Simulation summary

[DFT-PBEsol] ordered MgS0.5Se0.5 (P3m1): formation enthalpy = -1.32 eV atom⁻¹
[rev-vdW-DF2] tin nickel telluride Sn3NiTe4 (R3m): formation enthalpy = -0.15 eV atom⁻¹
[vdW-DF-C09] zirconium palladium sulfide ZrPdS4 (P2/m): formation enthalpy = -1.15 eV atom⁻¹
[r2SCAN+rVV10] ReSSe (P-3m1): formation enthalpy = -0.26 eV atom⁻¹
[DFT-PBEsol] ordered Cd0.75Zn0.25Se0.25Te0.75 (R3m): formation enthalpy = -0.41 eV atom⁻¹
[DFT-PBEsol] lutetium scandium nickel oxide LuScNiO4 (I4mm): formation enthalpy = -2.52 eV atom⁻¹
[PET-OMat-S (machine-learned potential)] Ca2CoAg (P4/mmm): formation enthalpy = 0.07 eV atom⁻¹
[DFT-PBEsol] Ag5CuSn2 (P21/m): formation enthalpy = -0.02 eV atom⁻¹
[SevenNet-l3i5 (machine-learned potential)] CdZn3O4 (Cm): formation enthalpy = -1.30 eV atom⁻¹
[SevenNet-l3i5 (machine-learned potential)] cobalt platinum silicide Co3PtSi8 (Cmmm): formation enthalpy = -0.49 eV atom⁻¹
[DFT-PBEsol] cubic ScK3F6: formation enthalpy = -3.26 eV atom⁻¹
[DFT (LDA)] alpha-V2O5 (Pmmn) (remark: doubtful: it relaxed to a cell whose proportions differ from the given one's by over 8%): formation enthalpy = -2.67 eV atom⁻¹ [experimental value: formation enthalpy -2.31 eV/atom (298 K)]
[optB88-vdW] ZnSiN2 (P-6m2): formation enthalpy = 0.36 eV atom⁻¹
[DFT-r2SCAN] ordered Mg0.5Zn0.5O (R-3m): formation enthalpy = -2.30 eV atom⁻¹
[DFT (LDA)] TaCu intermetallic (R-3m) (remark: doubtful: it includes the strain energy of another functional's geometry): formation enthalpy = 0.30 eV atom⁻¹
[PET-OMat-S (machine-learned potential)] Sn2Si2CGe3 (Amm2): formation enthalpy = 0.33 eV atom⁻¹
[DFT-PBE] scandium lead bismuth oxide ScPb2BiO6 (Fm-3m): formation enthalpy = -1.55 eV atom⁻¹
[DFT-PBEsol] ordered CdS0.5Se0.5 (R-3m): formation enthalpy = -0.50 eV atom⁻¹
[DFT-PBEsol] SnSi5 (Imm2): formation enthalpy = 0.06 eV atom⁻¹
[MACE-MPA-0+D3(BJ) (machine-learned potential)] CsAgO (Cmcm): formation enthalpy = -0.82 eV atom⁻¹
[BLYP] CuAlC2O6 (R-3): formation enthalpy = -1.62 eV atom⁻¹
[PBE+D3(BJ)] Mg2SbSe2 (P63/mmc): formation enthalpy = -0.45 eV atom⁻¹
[DFT (LDA)] GeSb2S4 (R3m): formation enthalpy = -0.45 eV atom⁻¹
[r2SCAN+rVV10] ordered Sc0.75In0.25N (Pmmm): formation enthalpy = -1.68 eV atom⁻¹